First-principles data

Crystal & Space group & Method & E above hull [meV atom⁻¹] & Cohesive energy (E$_{coh}$) [eV atom⁻¹] & Mass per unit volume [g/cm^3] \\
\hline
C8H14CuN4O6 & P21 & r2SCAN+rVV10 & 117 & 4.62 & 1.96 \\